DFT results

transition-state theory on optB88-vdW//r²SCAN+rVV10 predicts that the reaction Ta(NMe2)5 → C10H29N5Ta* + H* (by C-H scission; Ta(NMe2)5 = pentakis(dimethylamido)tantalum) on bare cobalt(0001) (0.84 nm² supercell, gas pressure 10 Pa) (remark: r2SCAN+rVV10 missed its lab check on sticking probabilities; assumes that the H is carried off; crowded by its periodic images) has a base-10 logarithm of the per-site net rate in s⁻¹ at 150 °C, assuming no competing reactions of 4.1, a base-10 logarithm of the per-site net rate in s⁻¹ at 250 °C, assuming no competing reactions of 4.1, a base-10 logarithm of the per-site net rate in s⁻¹ at 350 °C, assuming no competing reactions of 4.0 and a base-10 logarithm of the per-site net rate in s⁻¹ at 450 °C, assuming no competing reactions of 4.0.

HSE06 + a hydrogenic model with r²SCAN's band mass predicts that interstitial Au in bixbyite In2O3 (space group Ia-3) (remark: a lower state may be missing; spin-orbit coupling matters here, and is left out; less sure for a partly filled d or f shell; the host's gap may be too narrow; this method missed its lab check) has a (+/0) defect level above the top of the valence band of 2.58 eV and a (+/0) defect level below the bottom of the conduction band of 0.03 eV.

LC-ωPBE-D3(BJ)/SMD//B3LYP-D4 with no outer waters predicts that the aqueous conversion of [Ag(NH3)(H2O)3]⁺ (roughly tetrahedral, singlet) to [Ag(NH3)(H2O)2]⁺ (T-shaped, singlet) (H₂O(l) used to balance the equation) (remark: not checked against measurements) has a standard free energy change ΔG° at 25 °C of -11.2 kJ mol⁻¹.

HSE06 (relaxed in HSE06) + transition-state theory with r²SCAN prefactors gives H_O (one H on an O site) in amorphous In-Ga-Zn oxide with In:Ga:Zn = 2:1:1 (mean of the values at the individual sites) (remark: a learned potential made the glass; not checked against measurements) a log₁₀ Γ (Γ in s⁻¹), minimum-barrier hop from metal-bonded H to hydroxyl, charge +1, T = 100 °C of -2.4, a log₁₀ Γ (Γ in s⁻¹), minimum-barrier hop from metal-bonded H to hydroxyl, charge +1, T = 250 °C of 2.0 and a log₁₀ Γ (Γ in s⁻¹), minimum-barrier hop from metal-bonded H to hydroxyl, charge +1, T = 400 °C of 4.5.

r²SCAN+rVV10 with PBEsol's Born charges and ε∞ predicts that perovskite SrHfO3 with 2 Ga for Hf and 1 O vacancy in 8 formula units (lowest arrangement found, stress-free, space group Amm2, pseudocubic axes a ≤ b ≤ c, single domain at 0 K and fixed strain) (remark: this method missed its lab check) has a minimum eigenvalue of the total (electronic + ionic) dielectric tensor of 21.0, a median eigenvalue of the static permittivity tensor ε_s of 27.7 and a largest principal static dielectric constant of 30.6.

r2SCAN gives a Ga atom (bonded to 4 O; 3.24 Å from the defect) at interstitial H (charge +1; as a hydroxyl; nearest metals Ga at 2.4 Å, Zn at 2.5 Å, In at 2.9 Å, Zn at 2.9 Å and Zn at 3.0 Å) in amorphous InGaZnO4 with a low mass density of 5.24 g cm⁻³ (remark: not checked against measurements; a learned potential made the glass; includes a lasting rearrangement of the glass; without the cell's charged background, about 0.2 eV higher per unit of positive charge; with the core hole its sign may differ) a Ga 1s binding energy shift in the initial-state approximation, relative to the Ga mean in the pristine film of -0.23 eV and an initial-state Ga 1s core-level binding energy shift relative to the same atom in the defect-free structure of 0.02 eV.

PBEsol gives wurtzite AlN with Zn on 4.17% of the cation sites and Ge on 4.17% of the cation sites (stress-free, one quasi-random Al44Zn2Ge2N48 cell, single domain) (remark: the same calculation in r2SCAN+rVV10 missed its lab check) a piezoelectric modulus d33 of 5.7 pm/V, a piezoelectric modulus d31 of -2.4 pm/V, a piezoelectric modulus d15 of -3.2 pm/V and a d33,f piezo coefficient of a clamped thin film (c-axis direction) of 4.24 pm/V.

r2SCAN predicts that an H atom (neighbours Zn at 1.72 Å (which has 4 O), In at 1.89 Å (4 O); nearest O at 2.49 and 2.52 Å) at interstitial H (charge 0; as H on metal; nearest metals Zn at 1.7 Å, In at 1.9 Å, In at 3.4 Å, In at 3.5 Å and Zn at 3.6 Å) in amorphous mixed oxide of indium, gallium and zinc in the atomic proportions 3:1:1 (remark: a learned potential made the glass; the structure isn't a minimum in HSE06; this form is never the stable one in HSE06) has an isotropic part of the ¹H hyperfine tensor of 376 MHz, a principal ¹H hyperfine coupling constant of least magnitude of 374 MHz, a ¹H A-tensor principal value (middle by absolute value) of 375 MHz and a largest-magnitude principal value of the ¹H hyperfine tensor of 380 MHz.

r2SCAN gives an O atom (bonded to 1 In and 2 Ga; 2.75 Å from the defect) at an O vacancy holding two H (charge 0; as two H on metals; the missing O was bonded to 2 Ga and 1 Zn; nearest metals Ga at 1.7 Å, Zn at 2.0 Å, Ga at 2.0 Å, Ga at 3.1 Å and In at 3.4 Å) in amorphous mixed oxide of indium, gallium and zinc in the atomic proportions 1:3:2 (remark: not checked against measurements; a learned potential made the glass; with the core hole its sign may differ) an O 1s binding energy shift in the initial-state approximation, relative to the O mean in the pristine film of -0.10 eV and an initial-state O 1s core-level binding energy shift relative to the same atom in the defect-free structure of -0.02 eV.

harmonic transition-state theory on r²SCAN+rVV10//rev-vdW-DF2 predicts that the surface reaction MoO2(C2H5)I(ads) + H(ads) → MoO2I(ads) + C2H6(ads) on Mo(110) (remark: the same calculation in rev-vdW-DF2 missed its lab check on barriers; a bond is so stretched that an adsorbate may be little more than its pieces; only an estimate, as no saddle converged) has a base-10 logarithm of the per-site reverse rate constant in s⁻¹ at 300 °C and unit coverages of 6.8.

ωB97X-D3(BJ) gives the gas-phase silylation reaction Nb(CH3)3Cl2 + SiH4 → Nb(SiH3)(CH3)2Cl2 + CH4 a Nb-Si bond length in the first product (bond formed by the reaction) of 2.55 Å, a Mayer bond order of the new Nb-Si bond in the first product of 0.98, a Hirshfeld partial charge on the Nb atom of the first product of 0.66 e, an interatomic distance R(H-C) of the newly created bond in the second product of 1.10 Å and a second-product Mayer bond order for the newly created H–C bond of 1.00.

HSE06 on r²SCAN geometries predicts that an O atom (neighbours Ga at 1.87 Å (which has 4 O), In at 2.10 Å (6 O), In at 2.11 Å (6 O); H at 2.11 Å; 2.11 Å from the defect) at interstitial H (charge 0; as H on metal; nearest metals Ga at 1.9 Å, Ga at 2.5 Å, In at 2.7 Å, Ga at 2.7 Å and In at 2.7 Å) in amorphous indium gallium oxide with an atomic In:Ga ratio of 1:1 (remark: a learned potential made the glass; this form is never the stable one in HSE06) has a s-projected atomic spin population (PAW sphere) of 0.005 electrons and a p-projected spin density integrated over the atomic PAW sphere of 0.145 electrons.

scalar-relativistic CCSD(T) gives an isolated pair of neutral C and Tc atoms (lowest electronic state found, head-on collision, by centre-of-mass energy) (remark: not checked against measurements) a minimum interatomic separation R_min in a collision at 1 eV of 1.266 Å, a minimum interatomic separation R_min in a collision at 3 eV of 1.228 Å, a minimum interatomic separation R_min in a collision at 10 eV of 1.135 Å, a minimum interatomic separation R_min in a collision at 30 eV of 0.995 Å, a minimum interatomic separation R_min in a collision at 100 eV of 0.803 Å and a minimum interatomic separation R_min in a collision at 300 eV of 0.606 Å.

HSE06+D3(BJ)//r²SCAN+rVV10 predicts that iron cluster (n = 2) on a bare monoclinic-phase HfO2(-111) substrate (best structure from the search, no reaction with the substrate) (remark: the same calculation in r2SCAN+rVV10 missed its lab check; the program warned about an electronic state) has a per-atom atomisation energy of the adsorbed cluster into gas-phase atoms, leaving the clean slab of 1.88 eV.

transition-state theory on r²SCAN+rVV10 gives tricarbonyl(trimethylenemethane)ruthenium adsorbed on a full inhibitor layer of hexanethiol (bound by HexSH → C6H13S* + ½ H2; 6.1 per nm²) on bare copper(111) (1.48 nm² supercell, gas pressure 10 Pa) (remark: not checked against measurements; with estimated vibrations) a log10 of the equilibrium fractional coverage by the intact molecule at 250 °C, ignoring reactions of -11.4.

r²SCAN-D4//PBE0-D3(BJ) predicts that the gas-phase reaction CH3NHCH2CH2N(CH3)CH3 → CH3NHCHCH2 + HN(CH3)2 (remark: the same calculation in ωB97M-V missed its lab check on main-group barriers) has a ΔH‡(298 K), single step of 249.9 kJ mol⁻¹.

LDA predicts that La-doped wurtzite GaN with La on 16.7% of cation sites (film orientation (0001), -3% biaxial strain, Ga40La8N48 simulation cell, one quasi-random structure) (remark: not checked against measurements) has an a of 3.187 Å and a c of 5.405 Å.

r²SCAN+rVV10 gives one CO2 molecule in amorphous silicon oxycarbide with 9% C and no H (modelled as Si42C10O64) (at one cell's bottleneck, in a ring of 10 Si, 1 C and 9 O atoms, centred 2.43 Å from the nearest atom of the undisturbed glass, closest contact C to O 2.52 Å) (remark: not checked against measurements; the glass is a bond-switching model; for the intact gas, which may also react with the glass) an E_a for permeation (highest transition state on the easiest route through the glass vs. the free gas) of 0.35 eV, an E_a for diffusion (highest transition state on the easiest route through the glass vs. the most stable site) of 0.87 eV and a ZPE correction to the activation energy of permeation of 0.04 eV.

CCSD(T)//PBE0-D3(BJ) gives the gas-phase reaction NbH(OEt)4 → Nb(OEt)3 + EtOH (remark: not checked against measurements; the saddle lies below the separated products) a one-step activation enthalpy at 298 K of 195.8 kJ mol⁻¹.

r²SCAN+rVV10 predicts that polar orthorhombic ZrO2 with Sn substituting for 12.5% of the cations (0 GPa, one Zr28Sn4O64 quasirandom supercell, lowest of the unconstrained ferroelectric switching paths found, 32 formula units) (remark: the saddle is unconfirmed) has a volume per cation site (TS) of 34.17 Å³ and a calculated energy gap (at the transition state) of 4.43 eV.

rev-vdW-DF2//r²SCAN+rVV10 gives the reaction [C4H10O2Si]H* + HfCp(NMe2)3 → [C4H10O2Si]Hf(C5H5)(NMe2)2* + HNMe2 (HfCp(NMe2)3 = (cyclopentadienyl)tris(dimethylamido)hafnium) at a full inhibitor layer of butyltrihydroxysilane (bound by Si(nBu)(OH)3 + H* → SiC4H11O2* + H2O; 2.8 per nm²) on amorphous SiO2 with 4.1 OH per nm² (1.45 nm² cell) (remark: not checked against measurements; one patch of a glass that a learned potential made; the slab has a lower form) an energy change of reaction from isolated reactants to adsorbed products of -1.53 eV and an E(separated products) − E(separated reactants) of -0.97 eV.

r2SCAN gives a near-interface O vacancy with 2 N substituted for 2 O beside it, for amorphous Al2O3 on amorphous InGa3Zn2O8 (a-InGa3Zn2O8 side of interface 1, d = 0.3 Å) (remark: one site in one model; a metastable level in HSE06; includes a wider rearrangement of the stack; the same calculation in HSE06 missed its lab check) an E_t − E_v (+2/+1), a-InGa3Zn2O8 of 0.54 eV.

r²SCAN-D4/SMD//B3LYP-D4 predicts that the wet-etch step in which HF in water breaks the Si-Ge bond of the SiGe cluster model SiH2(GeH3)-GeH3 (extra explicit waters: 3, etchant: 1 M, mechanism: associative) (remark: this method missed its lab check; the change with temperature is unreliable; ωB97M-V's barriers for Ge and SiGe are far above those from measured etch rates) has a log10 of the per-bond transition state theory rate in s⁻¹ at 80 °C in 1 M etchant of -1.8.

r²SCAN with HSE06 band edges predicts that phosphorus at an interstitial site in gallium arsenide (growth conditions chosen to minimise the dopant's formation energy, P chemical potential -0.14 eV referenced to the element) (remark: a lower state may be missing; not checked against measurements) has a defect formation energy of the +1 charge state for E_F at the valence band edge of 2.91 eV, a defect formation energy of the 0 charge state for E_F at the valence band edge of 3.77 eV, a defect formation energy of the -1 charge state for E_F at the valence band edge of 4.73 eV, a defect formation energy of the -2 charge state for E_F at the valence band edge of 6.78 eV, a defect formation energy of the -3 charge state for E_F at the valence band edge of 8.12 eV and an E_form (E_F at midgap) of 3.59 eV.